Computed values

*SiCl₂N(CH₃)₂ → *N(CH₃)₂ + *SiCl₂ on the Si-terminated (110) facet of Mo₅Si₃ was studied in harmonic transition-state theory on rev-vdW-DF2 (remark: this method missed its lab check on barriers), where its log10 kf(200 °C) in s⁻¹ equals 7.8, its log10 kf(300 °C) in s⁻¹ equals 8.9, its log10 kf(400 °C) in s⁻¹ equals 9.7 and its log10 of the reverse rate constant in s⁻¹ at 300 °C, per site at unit coverages equals 3.3.

Within harmonic transition-state theory on RPBE//rev-vdW-DF2, the reaction Ir(C2H4)2(acac)* → Ir(C2H4)(acac)* + C2H4* on Ir(111) precovered with 15.5 Zn per nm² (1.61 nm² cell, acac: acetylacetonate) (remark: may be too fast, as any rise to the separated fragments isn't counted; the reactant is unbound in this method, so this means little) is found to have a log10 kf(200 °C) in s⁻¹ of -0.8, a log10 kf(300 °C) in s⁻¹ of 1.9 and a log10 kf(400 °C) in s⁻¹ of 3.8.

Within harmonic transition-state theory on rev-vdW-DF2, the reaction Al(CH₃)₃* → Al(CH₃)₂* + CH₃* on Al/Cu-terminated η2-CuAl(001) (axes b < c < a) (remark: this method missed its lab check on barriers) is found to have a log10 kf(200 °C) in s⁻¹ of 12.3, a log10 kf(300 °C) in s⁻¹ of 12.4, a log10 kf(400 °C) in s⁻¹ of 12.4, a log10 of the reverse rate constant in s⁻¹ at 300 °C, per site at unit coverages of 9.2 and a log10 of the reactive sticking coefficient at 300 °C of 0.0.

Within harmonic transition-state theory on RPBE//rev-vdW-DF2, the reaction Al(N(CH3)3)* → Al* + N(CH3)3* on Rh(111) precovered with 9.9 AlCl per nm² (surface cell area 1.01 nm²) (remark: the surface itself rearranges; the layer rearranges into a higher form than its reference, and a lower one may exist; an adsorbed state may be short-lived; the saddle has no imaginary mode on a rigid slab) is found to have a log10 kf(200 °C) in s⁻¹ of 8.3, a log10 kf(300 °C) in s⁻¹ of 9.2 and a log10 kf(400 °C) in s⁻¹ of 9.8.

the reaction SiH3CH3* → SiH2CH3* + H* on Si-terminated TaSi2(10-12) precovered with 7.9 Br per nm² (1.53 nm² cell) was studied in harmonic transition-state theory on rev-vdW-DF2 (remark: this method missed its lab check on clean surfaces' barriers; the surface itself rearranges; an adsorbed state may be short-lived; the layer has a lower arrangement that the search missed; the layer rearranges into a higher form than its reference, and a lower one may exist; may include a further rebuilding of the surface; only an estimate, as no saddle converged), where its log10 kf(200 °C) in s⁻¹ equals -1.5, its log10 kf(300 °C) in s⁻¹ equals 0.7 and its log10 kf(400 °C) in s⁻¹ equals 2.3.

the reaction SiH(CH3)3* → SiH(CH3)2* + CH3* on Ru(0001) precovered with 11.8 F per nm² (1.02 nm² cell) was studied in harmonic transition-state theory on RPBE//rev-vdW-DF2 (remark: only an estimate, as no saddle converged; may be too fast, as any rise to the separated fragments isn't counted; the reactant is unbound in this method, so this means little), where its log10 kf(200 °C) in s⁻¹ equals -18.2, its log10 kf(300 °C) in s⁻¹ equals -13.1 and its log10 kf(400 °C) in s⁻¹ equals -9.5.

Within harmonic transition-state theory on optB88-vdW//rev-vdW-DF2, the reaction Al(EtCp)(CH3)* → Al(EtCp)* + CH3* on Al/Ir-terminated IrAl(110) (remark: the same calculation in rev-vdW-DF2 missed its lab check on barriers; an adsorbate's ring lies on the surface, and has nearly left its metal; close to its periodic image, so may depend on the cell's size; a lower path, on which other bonds change too, may exist; a much lower path may exist) is found to have a log10 kf(200 °C) in s⁻¹ of -7.8, a log10 kf(300 °C) in s⁻¹ of -4.4 and a log10 kf(400 °C) in s⁻¹ of -2.1.

the reaction SiH2Cl2* → SiHCl2* + H* on Ni-terminated δ-Ni2Si(100) (axes b < a < c) precovered with 13.4 Si per nm² (1.05 nm² cell) was studied in harmonic transition-state theory on rev-vdW-DF2 (remark: this method missed its lab check on clean surfaces' barriers; the surface itself rearranges), where its log10 kf(200 °C) in s⁻¹ equals 6.9, its log10 kf(300 °C) in s⁻¹ equals 7.8, its log10 kf(400 °C) in s⁻¹ equals 8.5, its log10 of the reverse rate constant in s⁻¹ at 300 °C, per site at unit coverages equals -3.2 and its log10 of the reactive sticking coefficient at 300 °C equals -4.4.

Within harmonic transition-state theory on RPBE//rev-vdW-DF2, the reaction Hf(N(CH3)2)2Cp(NH)* → Hf(N(CH3)2)Cp(NH)* + N(CH3)2* on Hf/N-terminated HfN(100) is found to have a log10 kf(200 °C) in s⁻¹ of 9.1, a log10 kf(300 °C) in s⁻¹ of 9.8, a log10 kf(400 °C) in s⁻¹ of 10.4 and a log10 of the reverse rate constant in s⁻¹ at 300 °C, per site at unit coverages of 0.3.

the CH₃CH(CH₂)CH₃* → CH₃C(CH₂)CH₃* + H* step on Al-terminated D0₂₃-ZrAl₃(110) was studied in harmonic transition-state theory on optB88-vdW//rev-vdW-DF2 (remark: the same calculation in rev-vdW-DF2 missed its lab check on barriers), where its log10 kf(200 °C) in s⁻¹ equals 3.6, its log10 kf(300 °C) in s⁻¹ equals 5.2, its log10 kf(400 °C) in s⁻¹ equals 6.3 and its log10 of the reverse rate constant in s⁻¹ at 300 °C, per site at unit coverages equals 5.8.

the reaction SiH3CH3* → SiH2CH3* + H* on Si-terminated C54-TiSi2(111) precovered with 10.3 Cl per nm² (1.36 nm² cell) was studied in harmonic transition-state theory on RPBE//rev-vdW-DF2 (remark: the surface itself rearranges; the layer rearranges into a lower form than its reference; the layer has a lower arrangement that the search missed; the barrier may be too high, as the path starts above the reactants' lowest state; counts from the reactant's rearranged layer; the top may be too high, as its layer is in a higher form than the reactant's; may include a further rebuilding of the surface; the reactant is unbound in this method, so this means little), where its log10 kf(200 °C) in s⁻¹ equals -12.5, its log10 kf(300 °C) in s⁻¹ equals -8.4 and its log10 kf(400 °C) in s⁻¹ equals -5.5.

Within harmonic transition-state theory on optB88-vdW//rev-vdW-DF2, the surface reaction CH₃C(O)₂CHC(CH₂)O(ads) + O(ads) → CH₃C(O)₂CC(CH₂)O(ads) + OH(ads) on Mo(111) (remark: the same calculation in rev-vdW-DF2 missed its lab check on barriers) is found to have a log10(kf/s⁻¹) at 200 °C, per site at unit coverages of -3.9, a log10(kf/s⁻¹) at 300 °C, per site at unit coverages of -0.9, a log10(kf/s⁻¹) at 400 °C, per site at unit coverages of 1.2 and a log10 of the reverse rate constant in s⁻¹ at 300 °C, per site at unit coverages of 3.7.

Within harmonic transition-state theory on optB88-vdW//rev-vdW-DF2, the elementary step CH₃C* → CH₂C* + H* on the Al/Cu-terminated θ-CuAl₂(101) surface (remark: the same calculation in rev-vdW-DF2 missed its lab check on barriers) is found to have a log10 kf(200 °C) in s⁻¹ of 2.3, a log10 kf(300 °C) in s⁻¹ of 4.1 and a log10 kf(400 °C) in s⁻¹ of 5.4.

Within harmonic transition-state theory on rev-vdW-DF2, SiCl₄* → SiCl₃* + Cl* on I-precovered, Si-terminated tetragonal MoSi₂(112) (5.6 I/nm²) (surface cell area 1.24 nm²) (remark: this method missed its lab check on clean surfaces' barriers; the surface itself rearranges; the barrier may be too high, as the path starts above the reactants' lowest state; the layer rearranges into a higher form than its reference, and a lower one may exist; the search may have missed a lower arrangement of the layer; may be too fast, as any rise to the separated fragments isn't counted) is found to have a log10 kf(200 °C) in s⁻¹ of -10.6, a log10 kf(300 °C) in s⁻¹ of -6.6 and a log10 kf(400 °C) in s⁻¹ of -3.9.

Within harmonic transition-state theory on rev-vdW-DF2, the reaction Si₃H₈* → SiH₃SiH₂* + SiH₃* on Ni/Si-terminated NiSi(111) precovered with 1.9 acac per nm² (1.54 nm² cell, acac: acetylacetonate) (remark: this method missed its lab check on clean surfaces' barriers; an adsorbed state may be short-lived; the surface itself rearranges; only an estimate, as no saddle converged) is found to have a log10 kf(200 °C) in s⁻¹ of 3.0, a log10 kf(300 °C) in s⁻¹ of 4.3 and a log10 kf(400 °C) in s⁻¹ of 5.2.

Within harmonic transition-state theory on RPBE//rev-vdW-DF2, the reaction SiN(CH3)2* → N(CH3)2* + Si* on Sc/Si-terminated ScSi(010) (axes c < a < b) is found to have a log10 kf(200 °C) in s⁻¹ of 11.0, a log10 kf(300 °C) in s⁻¹ of 11.4, a log10 kf(400 °C) in s⁻¹ of 11.7 and a log10 of the reverse rate constant in s⁻¹ at 300 °C, per site at unit coverages of 5.3.

Within harmonic transition-state theory on RPBE//rev-vdW-DF2, the surface reaction N₂H₄(ads) + I(ads) → NH₂NH(ads) + HI(ads) on Cu(111) (remark: the path's real top is probably higher; a lower minimum lies just before the saddle; only an estimate, as no saddle converged) is found to have a log10(kf/s⁻¹) at 200 °C, per site at unit coverages of -6.8, a log10(kf/s⁻¹) at 300 °C, per site at unit coverages of -3.4 and a log10(kf/s⁻¹) at 400 °C, per site at unit coverages of -1.0.

Within harmonic transition-state theory on rev-vdW-DF2, the reaction TiCpCl3* → Ti(cyclo[CCHCHCHCH])Cl3* + H* on Al-terminated γ-TiAl(110) precovered with 7.3 Cl per nm² (1.37 nm² cell) (remark: this method missed its lab check on clean surfaces' barriers; the surface itself rearranges; the layer rearranges into a lower form than its reference; counts from the reactant's rearranged layer; the top may be too high, as its layer is in a higher form than the reactant's; the search may have missed a lower arrangement of the layer; may include a further rebuilding of the surface; the layer is metastable; may be too fast, as any rise to the separated fragments isn't counted) is found to have a log10 kf(200 °C) in s⁻¹ of 0.2, a log10 kf(300 °C) in s⁻¹ of 2.3 and a log10 kf(400 °C) in s⁻¹ of 3.8.

Within harmonic transition-state theory on r2SCAN+rVV10//rev-vdW-DF2, the elementary step Si₂Cl₆* → SiCl₂SiCl₃* + Cl* on CoSi₂(111) (Si termination) with CO pre-adsorbed at 3.6 per nm² (surface cell area 1.12 nm²) (remark: the same calculation in rev-vdW-DF2 missed its lab check on clean surfaces' barriers; may be too fast, as any rise to the separated fragments isn't counted) is found to have a log10 kf(200 °C) in s⁻¹ of -2.3, a log10 kf(300 °C) in s⁻¹ of 0.3, a log10 kf(400 °C) in s⁻¹ of 2.2 and a log10 of the reactive sticking probability at 300 °C, assuming no blocking by the layer of -11.4.

the reaction Ir(CH3C(O)CHC(CH2)O)(acac)* → Ir(acac)* + CH3C(O)CHC(CH2)O* on Si-terminated IrSi(011) (axes b < a < c) (acac: acetylacetonate) was studied in harmonic transition-state theory on r2SCAN+rVV10//rev-vdW-DF2 (remark: the same calculation in rev-vdW-DF2 missed its lab check on barriers; the barrier may be far too high, as the path may not begin at the reactant's lowest pose), where its log10 kf(200 °C) in s⁻¹ equals 1.0.

cleavage of oxygen from surface-bound CH₃CO, with CH₃C and O both staying adsorbed, on NiAl(100) terminated by aluminum was studied in harmonic transition-state theory on optB88-vdW//rev-vdW-DF2 (remark: the same calculation in rev-vdW-DF2 missed its lab check on barriers), where its log10 kf(200 °C) in s⁻¹ equals 10.3, its log10 kf(300 °C) in s⁻¹ equals 10.8, its log10 kf(400 °C) in s⁻¹ equals 11.2 and its log10 of the reverse rate constant in s⁻¹ at 300 °C, per site at unit coverages equals 2.3.

the reaction Ru(CO)4* → Ru(CO)3* + CO* on Ru/Si-terminated CsCl-type RuSi(110) precovered with 4.1 CO per nm² (surface cell area 0.97 nm²) was studied in harmonic transition-state theory on r2SCAN+rVV10//rev-vdW-DF2 (remark: the same calculation in rev-vdW-DF2 missed its lab check on clean surfaces' barriers; it may split as it lands; the barrier may be too high, as the path starts above the reactants' lowest state; the saddle has no imaginary mode on a rigid slab; may be too fast, as any rise to the separated fragments isn't counted), where its log10 kf(200 °C) in s⁻¹ equals 8.8, its log10 kf(300 °C) in s⁻¹ equals 9.4 and its log10 kf(400 °C) in s⁻¹ equals 9.9.

Ru(PF₃)₃* → Ru(PF₃)₂* + PF₃* on Al/Ru-terminated RuAl(110) was studied in harmonic transition-state theory on rev-vdW-DF2 (remark: this method missed its lab check on barriers), where its log10 kf(200 °C) in s⁻¹ equals 11.0, its log10 kf(300 °C) in s⁻¹ equals 11.3 and its log10 kf(400 °C) in s⁻¹ equals 11.6.

the reaction cyclo[CCHCH2CHCCHCH2CH]* + O* → cyclo[CCCH2CHCCHCH2CH]* + OH* on Pt(111) was studied in harmonic transition-state theory on optB88-vdW//rev-vdW-DF2 (remark: the same calculation in rev-vdW-DF2 missed its lab check on barriers), where its log10(kf/s⁻¹) at 200 °C, per site at unit coverages equals -1.2, its log10(kf/s⁻¹) at 300 °C, per site at unit coverages equals 1.5, its log10(kf/s⁻¹) at 400 °C, per site at unit coverages equals 3.3 and its log10 of the reverse rate constant in s⁻¹ at 300 °C, per site at unit coverages equals 3.5.

cleavage of hydrogen from surface-bound CH₃CH₂CH₂N(CH₃)CH₃, with CH₃CHCH₂N(CH₃)CH₃ and H both staying adsorbed, on Ni₂Al₃(101̄1) terminated by aluminum was studied in harmonic transition-state theory on rev-vdW-DF2 (remark: this method missed its lab check on barriers), where its log10 kf(200 °C) in s⁻¹ equals 3.6, its log10 kf(300 °C) in s⁻¹ equals 5.1, its log10 kf(400 °C) in s⁻¹ equals 6.1, its log10 of the reverse rate constant in s⁻¹ at 300 °C, per site at unit coverages equals -1.1 and its log10 of the reactive sticking coefficient at 300 °C equals -3.3.

Within harmonic transition-state theory on rev-vdW-DF2, the surface reaction CH₃NC(CH₃)NCH_ads → CH₃NC(CH₃)NC_ads + H_ads on single-crystal Co(0001) (remark: this method missed its lab check on barriers) is found to have a log10 kf(200 °C) in s⁻¹ of 3.0, a log10 kf(300 °C) in s⁻¹ of 4.6, a log10 kf(400 °C) in s⁻¹ of 5.7 and a log10 of the reverse rate constant in s⁻¹ at 300 °C, per site at unit coverages of 2.0.

Within harmonic transition-state theory on optB88-vdW//rev-vdW-DF2, the elementary step SiH₃Cl* → SiH₃* + Cl* on CoSi(100) (Co/Si termination, PF₃ precoverage 4.3 nm⁻²) (surface cell area 1.17 nm²) (remark: the same calculation in rev-vdW-DF2 missed its lab check on clean surfaces' barriers; it may split as it lands) is found to have a log10 kf(200 °C) in s⁻¹ of 3.6, a log10 kf(300 °C) in s⁻¹ of 5.1 and a log10 kf(400 °C) in s⁻¹ of 6.1.

the reaction SiH3N(CH3)2* → N(CH3)2* + SiH3* on Si-terminated PtSi(011) (axes b < a < c) precovered with 3.8 N(CH3)2 per nm² (surface cell area 1.58 nm²) was studied in harmonic transition-state theory on RPBE//rev-vdW-DF2 (remark: may be too fast, as any rise to the separated fragments isn't counted; the reactant is unbound in this method, so this means little), where its log10 kf(200 °C) in s⁻¹ equals 9.8, its log10 kf(300 °C) in s⁻¹ equals 10.3 and its log10 kf(400 °C) in s⁻¹ equals 10.7.